Calculated properties

HISS run on beta-gallium oxide [C2/m], Br_O, on O bonded to 3 Ga at 1.91 Å on average, magnetization 0 μB per cell at charge +3 and 1 μB per cell at charge +2 (remark: one charge is never the lowest (negative U); one vibration describes it poorly; the host also self-traps holes; such barriers missed their lab check, and real ones can be far lower) finished: classical capture barrier from the configuration-coordinate curves (hole capture at charge +2) = 0.45 eV
HISS run on bixbyite indium oxide, C_O, M_tot = 0 μ_B at q = +6, M_tot = 1 μ_B at q = +5 (remark: it has rearranged away from the named sites; one charge is never the lowest (negative U); an unsure charge correction; from an extrapolated curve; such barriers missed their lab check, and real ones can be far lower) finished: classical capture barrier from the configuration-coordinate curves (electron capture at charge +6) = 0.10 eV, Marcus capture barrier (electron capture at charge +6) = 0.07 eV
HISS run on β-silicon nitride, Si_N-B_Si, on N bonded to 3 Si at 1.73 Å on average, magnetization 0 μB per cell at charge 0 and 1 μB per cell at charge -1 (remark: the same atoms are lower as another defect; one charge is never the lowest (negative U); from an extrapolated curve; such barriers missed their lab check, and real ones can be far lower) finished: classical capture barrier from the configuration-coordinate curves (electron capture at charge 0) = 0.01 eV
HSE run on silicon, Sn_Si-Ga_Si, M_tot = 1 μ_B at q = 0, M_tot = 0 μ_B at q = -1 (remark: the pair isn't bound at some charges; from an extrapolated curve; such barriers missed their lab check, and real ones can be far lower) finished: classical capture barrier from the configuration-coordinate curves (electron capture at charge 0) = 0.81 eV, Marcus capture barrier (electron capture at charge 0) = 1.21 eV, classical capture barrier from the configuration-coordinate curves (hole capture at charge -1) = 0.03 eV, Marcus capture barrier (hole capture at charge -1) = 0.01 eV
HSE run on gallium phosphide, Cu_Ga, M_tot = 2 μ_B at q = 0, M_tot = 1 μ_B at q = -1 (remark: the carrier changes its orbital on the way; from an extrapolated curve; such barriers missed their lab check, and real ones can be far lower) finished: classical capture barrier from the configuration-coordinate curves (hole capture at charge -1) = 0.14 eV
DD-r2SCAN run on zircon-type ZrSiO4, Vac_Si, spin state with total moment 0 μB for defect charge -2 and 1 μB for defect charge -3, metastable form of the defect at charge -2 (remark: one charge is never the lowest (negative U); a lower electronic state was found; one vibration describes it poorly; such barriers missed their lab check, and real ones can be far lower) finished: classical capture barrier from the configuration-coordinate curves (hole capture at charge -3) = 0.01 eV, Marcus capture barrier (hole capture at charge -3) = 0.11 eV
r²SCAN run on 4H-silicon carbide [P6_3mc], S_C-Ge_Si, on the C h site and the Si h site, net spin polarization 0 μB in the +2 charge state and 1 μB in the +1 charge state (remark: the pair isn't bound at some charges; from an extrapolated curve; such barriers missed their lab check, and real ones can be far lower) finished: classical capture barrier from the configuration-coordinate curves (electron capture at charge +2) = 0.06 eV
DD-r2SCAN run on cubic Sc2O3 [Ia-3], vacancy of Sc, on the Sc site with 6 O neighbours at a mean 2.12 Å, net spin 1 μB at charge -2 and 0 μB at charge -3 (remark: one charge is never the lowest (negative U); the carrier changes its orbital on the way; such barriers missed their lab check, and real ones can be far lower) finished: classical capture barrier from the configuration-coordinate curves (electron capture at charge -2) = 1.92 eV, Marcus capture barrier (electron capture at charge -2) = 1.98 eV, Marcus capture barrier (hole capture at charge -3) = 0.10 eV
DD-r2SCAN run on gallium nitride, Vac_N-Fe_Ga, M_tot = 4 μ_B at q = 0, M_tot = 3 μ_B at q = -1 (remark: a real capture probably passes through an excited state; such barriers missed their lab check, and real ones can be far lower) finished: classical capture barrier from the configuration-coordinate curves (electron capture at charge 0) = 0.00 eV, Marcus capture barrier (electron capture at charge 0) = 0.00 eV, classical capture barrier from the configuration-coordinate curves (hole capture at charge -1) = 1.49 eV, Marcus capture barrier (hole capture at charge -1) = 1.05 eV
r²SCAN run on h-BN [P63/mmc], Si on B's site, net spin 0 μB at charge +1 and 1 μB at charge 0 (remark: one vibration describes it poorly; from an extrapolated curve; such barriers missed their lab check, and real ones can be far lower) finished: classical capture barrier from the configuration-coordinate curves (electron capture at charge +1) = 0.02 eV, Marcus capture barrier (electron capture at charge +1) = 0.00 eV, Marcus capture barrier (hole capture at charge 0) = 0.09 eV
r²SCAN run on anatase titanium dioxide, Co_Ti, spin state with total moment 3 μB for defect charge +2 and 2 μB for defect charge +1, metastable form of the defect at charge +2 (remark: the same atoms are lower as another defect; the host also self-traps holes; from an extrapolated curve; such barriers missed their lab check, and real ones can be far lower) finished: classical capture barrier from the configuration-coordinate curves (hole capture at charge +1) = 0.11 eV, Marcus capture barrier (hole capture at charge +1) = 0.12 eV
DD-r2SCAN run on monoclinic ZrO2 [P21/c], interstitial N, net spin 1 μB at charge +4 and 0 μB at charge +3, in a metastable form at charge +4 (remark: one charge is never the lowest (negative U); the host also self-traps holes; from an extrapolated curve; such barriers missed their lab check, and real ones can be far lower) finished: classical capture barrier from the configuration-coordinate curves (hole capture at charge +3) = 0.14 eV, Marcus capture barrier (hole capture at charge +3) = 0.14 eV
r²SCAN run on HZO [Pc], Y_Zr, M_tot = 1 μ_B at q = 0, M_tot = 0 μ_B at q = -1 (remark: the same atoms are lower as another defect; the host also self-traps holes; from an extrapolated curve; such barriers missed their lab check, and real ones can be far lower) finished: classical capture barrier from the configuration-coordinate curves (hole capture at charge -1) = 0.17 eV, Marcus capture barrier (hole capture at charge -1) = 0.18 eV
HSE run on wurtzite AlN [P63mc], vacancy of Al next to a vacancy of N, net spin 1 μB at charge +1 and 0 μB at charge 0, in a metastable form at charge 0 (remark: the carrier changes its orbital on the way; from an extrapolated curve; such barriers missed their lab check, and real ones can be far lower) finished: classical capture barrier from the configuration-coordinate curves (hole capture at charge 0) = 0.41 eV
r²SCAN run on hexagonal La2O3 [P-3m1], Cr on La's site, net spin 3 μB at charge 0 and 4 μB at charge -1 (remark: the carrier changes its orbital on the way; one vibration describes it poorly; from an extrapolated curve; such barriers missed their lab check, and real ones can be far lower) finished: classical capture barrier from the configuration-coordinate curves (electron capture at charge 0) = 0.00 eV
HSE run on monoclinic hafnium oxide [P2_1/c], Ni_i, M_tot = 0 μ_B at q = +2, M_tot = 1 μ_B at q = +1 (remark: a lower electronic state was found; the host also self-traps holes; such barriers missed their lab check, and real ones can be far lower) finished: classical capture barrier from the configuration-coordinate curves (hole capture at charge +1) = 0.37 eV, Marcus capture barrier (hole capture at charge +1) = 0.34 eV